First-principles data

Compound	Space group	Functional	Shear modulus [GPa]	E [GPa]	Poisson's ratio	D_calc [g cm⁻³]	Inverse volume compressibility [GPa]	Ranganathan–Ostoja-Starzewski anisotropy index
GaMn₂MgO₆	P1, #1	r2SCAN+U	88.2	230	0.31	5.09	196	0.35
NiLa₂N₂	I4/mmm, #139	r2SCAN	54.3	141	0.30	7.11	118	0.72